DFT results

The Mg_Mo defect in tetragonal VMoO5 (P4/n, No. 85) (1 out of 4) was studied in MS-B86bl, where its total spin magnetic moment of the cell equals 0.000 μ_B and its maximum local spin moment equals 0.000 μ_B.